First-principles data

compound & symmetry & system & functional & remark & result & measured \\
\hline
calcium gold silicide (CaAuSi) & P$\bar{6}$m2 & constrained to the SrAuSi lattice & r2SCAN meta-GGA & - & theoretical VBM–CBM gap 0.0 eV & - \\
15R-SiC & - & +1.6% [11$\bar{2}$0] uniaxial strain & r2SCAN meta-GGA & without LO-TO splitting & top zone-centre optical mode 939 cm⁻¹ & unstrained SiC (15R, R3m): highest zone-centre phonon 965 cm⁻¹ (Raman) \\
Zr2Si & I4/mcm & - & HISS & - & D(E) averaged from about 0.2 eV below to about 0.2 eV above E$_F$ 0.357 states/eV per atom & - \\
Mg2In2I3BrCl2 & Fmmm & - & HSE06 hybrid DFT & - & atomic volume 32 Å3/atom & - \\